Calculated properties

* CdFe$_2$Si (space group P4/mmm, No. 123): PBEsol+DMFT maximum dynamically screened moment of a d shell in the paramagnetic state 0.766 μ_B, instantaneous d-shell moment (maximum over sites) 1.810 μ_B, ratio of the quasiparticle effective mass to the band mass 1.948